DFT results

ThAu3N in P4/nmm, (001) surface | PET-MAD (on structures that it relaxed, not DFT) | barrier to splitting gaseous H2 by a learned potential, which relaxed the structures 0.70 eV | barrier to splitting adsorbed H2 by a learned potential, which relaxed the structures 0.84 eV